Task: estimate the RPBE ΔSCF on r²SCAN+rVV10 geometries result for an Al atom (bonded to 3 C, and to O of the surface) of intact adsorbed AlEt3 on Ir(111), with a quarter layer of O in fcc hollows (2×2) (coverage 0.98 per nm²) (remark: its lab check passed, but had no case like this; its calibration, in a metal, may not carry over; at best metastable, as a reacted form is lower).
Answer: Al 2p3/2 BE (vs. E<sub>F</sub>, one-point calibration to experiment) 71.62 eV

Q: What does rev-vdW-DF2 give for CO adsorbed on Rh(211) (1.07 nm² cell)?
A: The Φ at 9.4 adsorbates per nm² is 6.87 eV, the mean Bader partial charge summed over each adsorbate, at 9.4 adsorbates per square nanometer is -0.17 e, the Φ at 11.2 adsorbates per nm² is 7.14 eV, the mean Bader partial charge summed over each adsorbate, at 11.2 adsorbates per square nanometer is -0.17 e, the Φ at 13.1 adsorbates per nm² is 7.04 eV and the mean Bader partial charge summed over each adsorbate, at 13.1 adsorbates per square nanometer is -0.17 e.

Task: estimate the PW6B95-D3(BJ)//ωB97X-D3(BJ) result for the gas-phase reaction Si(CH3)2(N(CH3)2)2 + Si(OH)(NH2)3 → Si(CH3)2(N(CH3)2)(OSi(NH2)3) + HN(CH3)2 (second reactant: a molecular model of a silanol on nitride; surface modeled: silicon nitride) (remark: not checked against measurements; part of the path wasn't followed, so the barrier may be higher).
Answer: activation enthalpy at 298 K relative to the separated reactants on the singlet surface 53.1 kJ/mol

Q: What does r²SCAN with semicore states give for a Zn atom (bonded to 3 O at 1.86 to 1.96 Å) in amorphous InGaZnO<sub>4</sub> with a low mass density of 4.75 g cm⁻³ (defect-free, quenched sample 4) (remark: such values missed their lab check; a learned potential made the glass)?
A: The ⁶⁷Zn quadrupolar coupling constant C_Q is 51.6 MHz.

Q: What does HSE06 (relaxed in HSE06) + transition-state theory with r²SCAN prefactors give for hydrogen interstitial (H_i) in amorphous In-Zn oxide with In:Zn = 1:1 (162-atom sample no. 7) (remark: a learned potential made the glass; the activation energy is too high, to judge by measurements)?
A: The E<sub>a</sub> from an Arrhenius fit of the defect diffusivity over 100–400 °C, charge state +1 is 1.15 eV and the log10 of the diffusion pre-exponential factor D<sub>0</sub> in cm²/s, charge state +1, 100 to 400 °C is -1.5.

Task: estimate the ωB97X-D3(BJ) result for the product complex of the gas-phase reaction Ru(C2H5)Cp(CO)2 + Si(NH2)4 → Ru(NH2)Cp(CO)2 + Si(NH2)3(CH2CH3) (singlet; second reactant: a molecular model of an amino group; surface modeled: silicon nitride).
Answer: S − S(separated reactants) at 298 K and 1 bar -154.9 J/(mol K) and net Hirshfeld charge on the first reactant moiety 0.17 e

Task: estimate the r²SCAN-D4//rev-vdW-DF2 result for Fe(C<sub>5</sub>H<sub>5</sub>)<sub>2</sub> (solid) (molecular crystal, space group P21/c, 2 formula units per primitive cell) (remark: the same calculation in rev-vdW-DF2 missed its lab check on differences between like compounds).
Answer: E<sub>sub</sub> (no ZPE or thermal corrections) 70.2 kJ/mol, molar sublimation enthalpy Δ_subH_m(298 K) 65.0 kJ/mol and DFT-D4 dispersion term in the electronic sublimation energy 46.7 kJ/mol

Task: estimate the DD-r²SCAN result for a vanadium substitutional on In in bixbyite In<sub>2</sub>O<sub>3</sub> (on the In site with 6 O neighbours at a mean 2.19 Å, net spin 0 μB at charge +2 and 1 μB at charge +1).
Answer: trap level E<sub>t</sub> − E<sub>v</sub> (2+/+) 1.80 eV and trap depth E<sub>c</sub> − E<sub>t</sub> (2+/+) 1.72 eV

Task: estimate the r²SCAN+rVV10 result for monoclinic ZrO<sub>2</sub> (P21/c) (stress-free).
Answer: average clamped static dielectric constant 19.8, smallest eigenvalue of the static ε<sub>r</sub> tensor at zero strain change 16.1, intermediate principal static dielectric constant (strain-clamped) 20.7 and maximum principal static dielectric constant, strain-clamped 22.5

Task: estimate the PBEsol on rescaled r²SCAN geometries result for boron trapped by the aluminum vacancy in CuAl<sub>2</sub> (space group I4/mcm) (B next to 4 Al and 4 Cu, including the vacancy's formation, B taken from α-rhombohedral B, removed Al referred to the pure element) (remark: not checked against measurements).
Answer: energy of solution ΔE<sub>sol</sub> (ZPE not included) 2.07 eV

Q: What does r²SCAN+rVV10 give for wurtzite Al0.67Sc0.33N with B on 16.7% of the cation sites ((0001) film at +1% biaxial strain, one quasi-random Al24Sc16B8N48 cell, lowest unconstrained path found for polarization reversal in 48 formula units) (remark: not checked against measurements)?
A: The energy barrier for polarization reversal is 75.0 meV per formula unit.

Q: What does ωB97M-V/C-PCM//B3LYP-D4 give for Si–Ge bond scission in aqueous SiH<sub>2</sub>(GeH<sub>3</sub>)-GeH<sub>3</sub>, a molecular model of SiGe, by H2O with the aid of H<sub>3</sub>PO<sub>4</sub> (3 further explicit waters, etchant at 1 mol/L, direct path with no adduct) (remark: this method missed its lab check)?
A: The ΔG(separated reactants → reactant complex) at 25 °C is 35.1 kJ/mol, the free energy of TS1 (forming Si-O, breaking Si-Ge) relative to isolated reactants at 25 °C is 137.5 kJ/mol, the Gibbs free energy change from the isolated reactants to the second transition state (involving 3 H transfers) at 25 °C is 135.5 kJ/mol and the product-complex free energy at 25 °C, referenced to the free reactants is -16.6 kJ/mol.